{"compound": "rhombohedral TiCr2ZnO6", "space_group": "R3", "method": "r2SCAN+U", "average Bader volume of Zn [Å^3]": 9.0, "average Bader volume of Cr [Å^3]": 7.7, "average Bader volume of Ti [Å^3]": 7.0, "average Bader volume of O [Å^3]": 11.5}
{"compound": "monoclinic Sn3P4O14", "space_group": "P2_1/c", "method": "DFT (r2SCAN)", "average Bader volume of Sn [Å^3]": 19.4, "average Bader volume of P [Å^3]": 2.8, "average Bader volume of O [Å^3]": 16.3}
{"compound": "celestine (strontium sulfate)", "method": "DFT (r2SCAN)", "average Bader volume of Sr [Å^3]": 16.6, "average Bader volume of S [Å^3]": 3.3, "average Bader volume of O [Å^3]": 14.3}
{"compound": "tetragonal Ga2ZnRu2", "space_group": "P4/mbm", "method": "DFT (r2SCAN)", "average Bader volume of Ru [Å^3]": 17.2, "average Bader volume of Zn [Å^3]": 13.3, "average Bader volume of Ga [Å^3]": 12.5}